First-principles data

1. Al<sub>2</sub>Co (P-3m1, no. 164): PET-OMat-S (machine-learned potential) bulk modulus K 116 GPa
2. MgSiAs<sub>2</sub>, (11-20)-oriented film, about 10 Å thick (on the ordered crystal's own axes), with Bi for the outermost As: PBEsol ionization energy 4.4 eV
3. Na3AsS2Se2 (P21): PBEsol As–neighbour distance averaged over the 4 closest atoms 2.270 Å
4. Pt (Fm-3m), (001) surface, 13.7 Å film: RPBE electronic DOS in a window of about ±0.2 eV centered on the Fermi energy 1.875 states/eV per atom